Computed values

Task: estimate the HSE12+SOC result for the barium sulphate (1 0 0) surface in Pnma (4.4 Å film).
Answer: computed smallest direct gap 7.059 eV